DFT results

a learned potential, on a structure that the potential relaxed and DFT didn't predicts that orthorhombic La2YAlTe6 [Cmc2_1] has a mean atomic volume of the structure optimised with a machine-learned potential and not with DFT of 33.90 A^3/atom, a MLIP formation energy (MLIP-relaxed structure, no DFT relaxation) of -1.444 eV per atom and a ΔE_MLIP vs. competing phases (MLIP-relaxed, not DFT-relaxed) of 41 meV atom⁻¹.
a learned potential, on a structure that the potential relaxed and DFT didn't gives Ba6Ge3N4 [Ccce] a mean atomic volume of the structure optimised with a machine-learned potential and not with DFT of 27.69 A^3/atom, a MLIP formation energy (MLIP-relaxed structure, no DFT relaxation) of -0.568 eV per atom and a ΔE_MLIP vs. competing phases (MLIP-relaxed, not DFT-relaxed) of 103 meV atom⁻¹.
a learned potential, on a structure that the potential relaxed and DFT didn't predicts that rhombohedral LiMo2N3 [R-3m] has a mean atomic volume of the structure optimised with a machine-learned potential and not with DFT of 9.41 A^3/atom, a MLIP formation energy (MLIP-relaxed structure, no DFT relaxation) of -0.578 eV per atom and a ΔE_MLIP vs. competing phases (MLIP-relaxed, not DFT-relaxed) of -38 meV atom⁻¹.
a learned potential, on a structure that the potential relaxed and DFT didn't predicts that cubic Zr3Al3N [Fd-3m] has a mean atomic volume of the structure optimised with a machine-learned potential and not with DFT of 16.28 A^3/atom, a MLIP formation energy (MLIP-relaxed structure, no DFT relaxation) of -0.905 eV per atom and a ΔE_MLIP vs. competing phases (MLIP-relaxed, not DFT-relaxed) of 36 meV atom⁻¹.
a learned potential, on a structure that the potential relaxed and DFT didn't predicts that trigonal MgIn2As2Se2S2 [P-3m1] has a mean atomic volume of the structure optimised with a machine-learned potential and not with DFT of 24.38 A^3/atom, a MLIP formation energy (MLIP-relaxed structure, no DFT relaxation) of -0.739 eV per atom and a ΔE_MLIP vs. competing phases (MLIP-relaxed, not DFT-relaxed) of 39 meV atom⁻¹.
a learned potential, on a structure that the potential relaxed and DFT didn't gives hexagonal CuAu6Ge2 [P-62m] a mean atomic volume of the structure optimised with a machine-learned potential and not with DFT of 16.30 A^3/atom, a MLIP formation energy (MLIP-relaxed structure, no DFT relaxation) of 0.092 eV per atom and a ΔE_MLIP vs. competing phases (MLIP-relaxed, not DFT-relaxed) of 116 meV atom⁻¹.
a learned potential, on a structure that the potential relaxed and DFT didn't predicts that orthorhombic Sc3Ni2AuSiSb2 [Imm2] has a mean atomic volume of the structure optimised with a machine-learned potential and not with DFT of 18.76 A^3/atom, a MLIP formation energy (MLIP-relaxed structure, no DFT relaxation) of -0.860 eV per atom and a ΔE_MLIP vs. competing phases (MLIP-relaxed, not DFT-relaxed) of 62 meV atom⁻¹.
a learned potential, on a structure that the potential relaxed and DFT didn't gives Cr2Os3C [P-6m2] a mean atomic volume of the structure optimised with a machine-learned potential and not with DFT of 11.81 A^3/atom, a MLIP formation energy (MLIP-relaxed structure, no DFT relaxation) of 0.038 eV per atom and a ΔE_MLIP vs. competing phases (MLIP-relaxed, not DFT-relaxed) of 79 meV atom⁻¹.
a learned potential, on a structure that the potential relaxed and DFT didn't gives orthorhombic La3RuVN4 [Pnma] a mean atomic volume of the structure optimised with a machine-learned potential and not with DFT of 16.23 A^3/atom, a MLIP formation energy (MLIP-relaxed structure, no DFT relaxation) of -0.958 eV per atom and a ΔE_MLIP vs. competing phases (MLIP-relaxed, not DFT-relaxed) of 271 meV atom⁻¹.
a learned potential, on a structure that the potential relaxed and DFT didn't gives hexagonal Ca3TiN3 [P6_3/m] a mean atomic volume of the structure optimised with a machine-learned potential and not with DFT of 17.07 A^3/atom, a MLIP formation energy (MLIP-relaxed structure, no DFT relaxation) of -1.054 eV per atom and a ΔE_MLIP vs. competing phases (MLIP-relaxed, not DFT-relaxed) of 158 meV atom⁻¹.
a learned potential, on a structure that the potential relaxed and DFT didn't predicts that triclinic Cu2Hg3Ga2S2Cl6 [P-1] has a mean atomic volume of the structure optimised with a machine-learned potential and not with DFT of 24.02 A^3/atom, a MLIP formation energy (MLIP-relaxed structure, no DFT relaxation) of -0.812 eV per atom and a ΔE_MLIP vs. competing phases (MLIP-relaxed, not DFT-relaxed) of 46 meV atom⁻¹.
a learned potential, on a structure that the potential relaxed and DFT didn't gives triclinic HgIn2O2IBr2 [P-1] a mean atomic volume of the structure optimised with a machine-learned potential and not with DFT of 27.85 A^3/atom, a MLIP formation energy (MLIP-relaxed structure, no DFT relaxation) of -1.171 eV per atom and a ΔE_MLIP vs. competing phases (MLIP-relaxed, not DFT-relaxed) of 39 meV atom⁻¹.